DFT results

| Crystal | Symmetry | Case | Theory | Mean radial displacement of the defect's first coordination shell (positive outward) [Å] | max. displacement of host atoms [Å] |
|---|---|---|---|---|---|
| GeSi5 | Imm2, No. 44 | neutral missing Ge atom, 30-atom host supercell | DFT-PBEsol | -0.338 | 0.565 |
| B2NP | R3m | neutral N vacancy, 28-atom cell | DFT-PBEsol | -0.379 | 1.678 |